{"formula": "Eu₂H₃Cl", "sg": "P3̄m1", "xc": "GAM", "max. atomic spin moment m_s [μ_B]": 6.762}
{"formula": "Na₂Li₂IrO₄", "sg": "C2/m", "xc": "PBEsol+SOC", "max. atomic spin moment m_s [μ_B]": 0.326, "magnitude of the largest atomic orbital magnetic moment [μ_B]": 0.060}